At the r2SCAN level, Ti3Zr2C2N3 [C2/m] shows a density of states within about 0.4 eV of the Fermi level of 0.316 states/eV per atom.
According to HSE06, MoPd2 [Cmcm] has a calculated band gap of 0.00 eV.
According to HSE06, a Sn_Pb center in a sheet of CaPb2O2Cl2 (1/10 substitution) has a calculated widest gap near the Fermi level of 3.567 eV and a calculated gap between filled and empty levels of 3.567 eV.
According to MS0, MgVO3 [Cmcm] has a largest spin moment on one atom of 1.024 μB.
At the HSE12s level, Pd3Cu3Sn2 [Pmm2] shows a density of states within about 0.4 eV of the Fermi level of 0.270 states/eV per atom.
According to r²SCAN+D3(BJ)-ATM, Sb substituting for Te (site 1 of 2) in Zn8S3Se3Te2 [P3m1] (1 in 6) has a substitution energy of 1.41 eV.
According to HSE12s, BeHg3TeS3 [R3m] has a calculated band gap of 1.32 eV.
At the HISS level, a (110)-oriented surface of cubic Mg2Ge (t_film = 6.7 Å) shows an ionization energy of 4.29 eV.
At the r2SCAN level, a (010)-oriented surface of In5AsSb4 [Cm] (t_film = 6.8 Å) shows an electron affinity of 4.36 eV.
According to r2SCAN, MgSnN2 [I-42d] has a lattice constant a of 4.828 Å and a lattice constant c of 9.566 Å.
According to HSEsol, the (10-10) surface of Ca2Pd6As3 [P-62m] (18.9 Å film) has a work function of 3.84 eV.
According to LDA, Ta5Mn [Cmmm] has a density of states within about 0.4 eV of the Fermi level of 1.007 states/eV per atom.